Q: What does r²SCAN+D3 give for chalcopyrite copper gallium selenide?
A: The polycrystalline shear modulus G is 32.5 GPa, the isotropic Young's modulus is 84.8 GPa, the isotropic Poisson's ratio is 0.307, the C$_{11}$ is 99.8 GPa, the C$_{12}$ is 59.2 GPa and the C$_{13}$ is 60.0 GPa.